| formula | system | theory | remark | result |
|---|---|---|---|---|
| amorphous TiO2 film surface with an areal OH density of 4.1/nm² | reaction C5H7O2* + H* → Hacac at a full inhibitor layer of acetylacetone (enol) (bound by Hacac + OH* → C5H7O2* + H2O; 2.0 per nm²), cell footprint 1.46 nm² | transition-state theory on r2SCAN+rVV10 | this method missed its lab check on layers' densities and losses; a higher saddle may lie on the way; one patch of a glass that a learned potential made; the loss may only thin the layer | log10 of the net rate per site in s⁻¹ at 150 °C, ignoring competing reactions -2.7; log10 of the net rate per site in s⁻¹ at 250 °C, ignoring competing reactions 1.3; log10 of the net rate per site in s⁻¹ at 350 °C, ignoring competing reactions 4.1; log10 of the net rate per site in s⁻¹ at 450 °C, ignoring competing reactions 6.0 |
| clean (110) surface of tungsten | reaction Ru(tmm)(CO)3 → Ru(tmm)(CO)2* + CO* (Ru(tmm)(CO)3 = tricarbonyl(trimethylenemethane)ruthenium) at a full inhibitor layer of butanethiol (bound by BuSH → C4H9* + S* + ½ H2; 2.7 per nm²), A = 1.48 nm², P = 10 Pa | transition-state theory on rev-vdW-DF2//r2SCAN+rVV10 | not checked against measurements; the inhibitors move aside, over an unknown barrier; the product can fall back, so it assumes a further step that takes 1 s; with estimated vibrations | log10 of the net rate per site in s⁻¹ at 150 °C, ignoring competing reactions -5.7; log10 of the net rate per site in s⁻¹ at 250 °C, ignoring competing reactions -7.8; log10 of the net rate per site in s⁻¹ at 350 °C, ignoring competing reactions -9.2 |
| amorphous HfO2 with 6.7 OH per nm² | reaction O-H* + HfCp2Cl2 → O-Hf(C5H5)2Cl* + HCl (HfCp2Cl2 = dichlorobis(cyclopentadienyl)hafnium) at a full inhibitor layer of bis(dimethylamino)dimethylsilane (bound by SiMe2(NMe2)2 + H* → SiC4H12N* + C2H7N; 1.7 per nm²), 1.19 nm² cell, gas at 10 Pa | transition-state theory on ωB97M-V//r2SCAN+rVV10 | not checked against measurements; from a constrained structure, not a true saddle; one patch of a glass that a learned potential made; with estimated vibrations | log10 of the net rate per site in s⁻¹ at 150 °C, ignoring competing reactions -8.0; log10 of the net rate per site in s⁻¹ at 250 °C, ignoring competing reactions -6.3; log10 of the net rate per site in s⁻¹ at 350 °C, ignoring competing reactions -5.2 |
| clean (0001) surface of ruthenium | reaction triazole → C2H3N3* (with its ring open; triazole = 1,2,4-triazole), A = 1.01 nm², P = 10 Pa | transition-state theory on rev-vdW-DF2//r2SCAN+rVV10 | this method missed its lab check on sticking probabilities; with estimated vibrations | log10 of the net rate per site in s⁻¹ at 150 °C, ignoring competing reactions 4.5; log10 of the net rate per site in s⁻¹ at 250 °C, ignoring competing reactions 4.4; log10 of the net rate per site in s⁻¹ at 350 °C, ignoring competing reactions 4.4; log10 of the net rate per site in s⁻¹ at 450 °C, ignoring competing reactions 4.4 |
| amorphous Al2O3 with 7.2 OH per nm² | reaction MoCl5 → MoCl4* + Cl* at a full inhibitor layer of hexanethiol (bound by HexSH + OH* → C6H13S* + H2O; 4.5 per nm²), less one molecule per cell,, 1.11 nm² cell, gas at 10 Pa | transition-state theory on r2SCAN+rVV10 | not checked against measurements; in the adsorbed product the ligand only bridges to the surface; one patch of a glass that a learned potential made; the product can fall back, so it assumes a further step that takes 1 s; the slab has a lower form; the top may be a constrained point on the way into the layer; with estimated vibrations | log10 of the net rate per site in s⁻¹ at 250 °C, ignoring competing reactions -12.0; log10 of the net rate per site in s⁻¹ at 400 °C, ignoring competing reactions -12.4; log10 of the net rate per site in s⁻¹ at 550 °C, ignoring competing reactions -12.7 |
| hydroxylated m-ZrO2(-111) slab carrying 4.5 bridging OH per nm² | reaction [C4H9S]* + MoCl5 → Cl* + [C4H9S]MoCl4 at a full inhibitor layer of butanethiol (bound by BuSH + OH* → C4H9S* + H2O; 3.0 per nm²), less one molecule per cell,, A = 1.33 nm², P = 10 Pa | transition-state theory on rev-vdW-DF2//r2SCAN+rVV10 | not checked against measurements; in the adsorbed product the ligand only bridges to the surface; no saddle was found; the products lie above the transition state; with estimated vibrations | log10 of the net rate per site in s⁻¹ at 250 °C, ignoring competing reactions 3.9; log10 of the net rate per site in s⁻¹ at 400 °C, ignoring competing reactions 4.1; log10 of the net rate per site in s⁻¹ at 550 °C, ignoring competing reactions 4.0 |
| clean (111) surface of copper | reaction Zr(NMe2)4 → C8H23N4Zr* + H* (by C-H scission; Zr(NMe2)4 = tetrakis(dimethylamido)zirconium) at a full inhibitor layer of acetic acid (bound by AcOH → C2H3O2* + ½ H2; 6.7 per nm²), A = 1.48 nm², P = 10 Pa | transition-state theory on optB88-vdW//r2SCAN+rVV10 | not checked against measurements; an unconfirmed saddle; assumes that the H is carried off; the inhibitors move aside, over an unknown barrier; with estimated vibrations | log10 of the net rate per site in s⁻¹ at 150 °C, ignoring competing reactions -9.1; log10 of the net rate per site in s⁻¹ at 250 °C, ignoring competing reactions -8.2; log10 of the net rate per site in s⁻¹ at 350 °C, ignoring competing reactions -7.6 |
| a-Si3N4 slab terminated by NH2 (4.3 nm⁻²) and NH (4.3 nm⁻²) | reaction N-H* + HfCp(NMe2)3 → N-Hf(C5H5)(NMe2)2* + HNMe2 (HfCp(NMe2)3 = (cyclopentadienyl)tris(dimethylamido)hafnium) at a full inhibitor layer of 2,2,6,6-tetramethyl-3,5-heptanedione (enol) (bound by Hthd + NH2* → C11H19O2* + NH3; 1.7 per nm²), A = 1.16 nm², P = 10 Pa | transition-state theory on HSE06-D3(BJ)//r2SCAN+rVV10 | not checked against measurements; from a constrained structure, not a true saddle; its edge-sharing tetrahedra may be unusually reactive; one patch of a glass that a learned potential made; the final products' energy is unknown; the slab has a lower form; with estimated vibrations | log10 of the net rate per site in s⁻¹ at 150 °C, ignoring competing reactions -82.9; log10 of the net rate per site in s⁻¹ at 250 °C, ignoring competing reactions -67.9; log10 of the net rate per site in s⁻¹ at 350 °C, ignoring competing reactions -57.7 |